Simulation summary

monoclinic ordered Ge0.5Si0.5O2 (space group Pc), [010] axis strained uniaxially by +0.5%
functional: DFT-PBEsol
calculated lowest direct band-gap energy E_dir: 4.287 eV

cubic KMgH3 (potassium magnesium hydride) (space group Pm-3m), +1.5% (001) biaxial strain
functional: HSEsol
calculated lowest direct band-gap energy E_dir: 5.690 eV

monoclinic HfMoO5 (space group Pm), +3% (001) biaxial strain
functional: HSE06@PBE
calculated lowest direct band-gap energy E_dir: 2.618 eV

tetragonal Pb2TiSnO6 (space group P4/mmm)
functional: hybrid DFT (HSE06)
calculated lowest direct band-gap energy E_dir: 3.001 eV